At the ωB97M-V//r²SCAN+rVV10 level, the reaction O-H* + ZrCl4 → O-ZrCl3* + HCl (first ligand exchange) on α-cristobalite SiO2(101) with 4.9 single silanols per nm² (1.63 nm² cell) (remark: r2SCAN+rVV10 missed its lab check on barriers; a lower path may exist; the saddle may be that of another motion) shows an Ea from the adsorbed state of 0.62 eV, a transition state energy with respect to the isolated reactants of -0.62 eV, a backward barrier from an intermediate of 0.30 eV and an overall activation energy, largest rise from any state to a later one, with desorption included of 0.65 eV.

At the rev-vdW-DF2//r²SCAN+rVV10 level, the reaction Mo(C6H6)2 → Mo(C6H6)* + C6H6 on dimerized Si(100)-(2×1) surface saturated with one H atom per dimer atom (A = 1.18 nm² per cell) (remark: r2SCAN+rVV10 missed its lab check on barriers; a lower path may exist; other bonds change too; the saddle covers only part of the step) shows an activation barrier relative to the adsorbed state of 1.58 eV.